Computed values

r2SCAN run on Si₆Ge₅Sn [P3m1], neutral V_Si (site 4 of 6), 36-atom cell, from the pure elements (remark: doubtful) finished: energy of formation = 3.2 eV
AM05 run on ordered Sn₀.₅Ge₀.₂₅Si₀.₂₅ [R3m], (112̄0) slab, 6.4 Å film, hydrogen-capped finished: calculated minimum direct energy gap = 1.404 eV